| Formula | Case | Functional | Remark | Solution energy at the saddle point of the lowest-barrier hop, relative to bulk La [eV] |
|---|---|---|---|---|
| an extra La atom in amorphous Ir45Ta55 | relaxed from the largest voids, mean over sites | DFT (r2SCAN) | not checked against measurements; a learned potential made the glass; other atoms move most in some hops; some hops end in hardly any well | 4.28 |